DFT results

Crystal, System, Theory, Remark, Length of the newly formed Ti-F bond in the product [Å]
"fluorinated rutile TiO2(110), with 5.2 terminal F and 5.2 bridging F per nm²", "etch step *TiF2 + HF(g) → *TiF2-F + H (on 1 O) (HF splitting its H-F bond), at a site where one Ti atom starts bonded to O at 1.86, O at 1.90, O at 1.90, O at 2.02, F at 1.97, F at 1.97 Å, 1.15 nm² cell", r²SCAN+rVV10, "sensitive to the slab's thickness; the surface is metastable, as it has a lower form", 1.75